First-principles data

When the reaction C=C + NH3 → C(NH2)-CH of one molecule with one C=C bond in hydrogenated amorphous carbon (a-C:H) with 36% H (modelled as C96H54) (at one 1.32 Å bond picked as typical, with the attacked C bonded to 3 C, and the double bond's other C to 3 C at angles of 116° and 126° to the bond, in the product) is calculated with r2SCAN+rVV10 (remark: the glass is a bond-switching model), the distance from the attacked C to the double bond's other C is 1.53 Å, the distance from the attacked C to the molecule's N is 1.47 Å, the distance from the molecule's N to the transferred H is 2.03 Å and the distance from the double bond's other C to the transferred H is 1.08 Å.